Simulation summary

GaInS3 (R-3, rhombohedral)
functional: DFT (PBE)
remark: doubtful: the gap is so narrow that the bands may be inverted
hole mass (harmonic mean over directions): 0.647 m_e

GaAl5P6 (Cm), +1% biaxial strain in the (100) plane
functional: GLLB-SC
hole mass (harmonic mean over directions): 0.418 m_e